DFT results

OH-terminated monoclinic HfO₂(1̄11) (2.3 terminal and 2.3 bridging OH nm⁻²), reaction O-H* + HfCl4 → O-HfCl3* + HCl at a full inhibitor layer of (dimethylamino)trimethylsilane (bound by SiMe3(NMe2) + H* → SiC3H9* + C2H7N; 3.1 per nm²), 1.31 nm² cell
functional: HSE06-D3(BJ)//r2SCAN+rVV10
remark: not checked against measurements; other bonds change too
reaction energy (from the separated reactants to the separated products): 0.31 eV

amorphous SiO₂ with 4.1 OH/nm², reaction [C7H5O2]* + MoCl5 → Cl* + [C7H5O2]MoCl4 at a full inhibitor layer of benzoic acid (bound by PhCOOH + OH* → C7H5O2* + H2O; 3.4 per nm²), less one molecule per cell,, 1.45 nm² cell, gas at 10 Pa
functional: transition-state theory on optB88-vdW//r2SCAN+rVV10
remark: not checked against measurements; one patch of a glass that a learned potential made; the slab has a lower form; with estimated vibrations
log10 of the rate constant of the reaction from the adsorbed state in s⁻¹ (400 °C): -2.9

bare W(110) surface, dichlorobis(cyclopentadienyl)hafnium adsorbed on a full inhibitor layer of aniline (bound by aniline → C6H6N* + ½ H2; 2.7 per nm²), 1.48 nm² cell
functional: transition-state theory on optB88-vdW//r2SCAN+rVV10
remark: not checked against measurements; with estimated vibrations
Arrhenius activation energy of molecular desorption (250 °C): 0.91 eV
log10 of the rate constant of molecular desorption in s⁻¹ (150 °C): 6.8
log10 of the rate constant of molecular desorption in s⁻¹ (250 °C): 8.9
log10 of the rate constant of molecular desorption in s⁻¹ (350 °C): 10.3

bare TiN(100), MoCl5 adsorbed on a full inhibitor layer of p-toluidine (bound by toluidine → C7H8N* + ½ H2; 5.6 per nm²), less one molecule per cell,, 1.78 nm² cell
functional: r2SCAN+rVV10
remark: not checked against measurements; the adsorbed precursor is ionized, so this holds only at about one per cell
molecular adsorption energy (negative if bound): -1.47 eV

bare Ru(0001) surface, tris(acetylacetonato)iridium adsorbed, 1.57 nm² cell
functional: transition-state theory on r2SCAN+rVV10
remark: crowded by its periodic images; the adsorbed molecule has a nearly broken bond
Arrhenius activation energy of molecular desorption (250 °C): 4.65 eV
log10 of the prefactor of molecular desorption in s⁻¹ (250 °C): 22.9
log10 of the rate constant of molecular desorption in s⁻¹ (150 °C): -32.6
log10 of the rate constant of molecular desorption in s⁻¹ (250 °C): -21.9
log10 of the rate constant of molecular desorption in s⁻¹ (350 °C): -14.8
log10 of the rate constant of molecular desorption in s⁻¹ (450 °C): -9.6